Crystal	System	Functional	Remark	Result
Σ7 (321)[-111] symmetric tilt grain boundary in rock-salt TaC	-	PBEsol + Landauer transport	the same calculation in r2SCAN missed its lab check on pure metals' clean boundaries	specific resistance 1.42 fΩ m²; mean electron reflection probability 61.0 %; Landauer conductance per area 0.4288 ×10¹⁵ S/m²
the Σ3 (110) twist grain boundary in CsCl-type RuAl	-	PBEsol + Landauer transport	the same calculation in r2SCAN missed its lab check on pure metals' clean boundaries	specific resistance 0.986 fΩ m²; mean electron reflection probability 57.4 %; Landauer conductance per area 0.5821 ×10¹⁵ S/m²
TiN(111)/Al(111) contact (Ti-terminated rock-salt TiN, fcc Al)	bottom → top, ε_max = 3%, close-packed rows ∥	PBEsol + Landauer transport	the same calculation in r2SCAN missed its lab check on sharp joins of pure metals; an idealized interface	specific resistance 2.78 fΩ m²; mean electron reflection probability (incident from the lower TiN) 78.3 %; mean electron reflection probability (incident from the upper Al) 79.4 %; Landauer conductance per area 0.2837 ×10¹⁵ S/m²
the Σ31 (7-32)[11-2] symmetric tilt grain boundary in CsCl-type IrAl	-	PBEsol + Landauer transport	the same calculation in r2SCAN missed its lab check on pure metals' clean boundaries	specific resistance 6.98 fΩ m²; mean electron reflection probability 69.7 %; Landauer conductance per area 0.09979 ×10¹⁵ S/m²
(112̄0) TB in TaN (WC structure)	-	PBEsol + Landauer transport	the same calculation in r2SCAN missed its lab check on pure metals' clean boundaries; sensitive to the cell, as the crystal has few channels	specific resistance 111 fΩ m²; mean electron reflection probability 83.4 %; Landauer conductance per area 0.007543 ×10¹⁵ S/m²
Σ3 (551̄)/(117) [11̄0] asymmetric tilt grain boundary in iridium, fcc phase	-	LAK + Landauer transport	the same calculation in r2SCAN missed its lab check	specific resistance 0.457 fΩ m²; mean electron reflection probability (incident from the (55-1) grain) 47.2 %; mean electron reflection probability (incident from the (117) grain) 48.0 %; Landauer conductance per area 1.041 ×10¹⁵ S/m²
Σ37 (610)[001] symmetric tilt grain boundary in fcc Rh	-	LAK + Landauer transport	the same calculation in r2SCAN missed its lab check	specific resistance 0.285 fΩ m²; mean electron reflection probability 40.6 %; Landauer conductance per area 1.425 ×10¹⁵ S/m²
the asymmetric 43.2° grain boundary (5 -8 4)/(-10 -2 1) (Σ35) in fluorite AuAl2	-	LAK + Landauer transport	the same calculation in r2SCAN missed its lab check on pure metals' clean boundaries	specific resistance 1.15 fΩ m²; mean electron reflection probability (incident from the (5 -8 4) grain) 46.1 %; mean electron reflection probability (incident from the (-10 -2 1) grain) 45.9 %; Landauer conductance per area 0.3984 ×10¹⁵ S/m²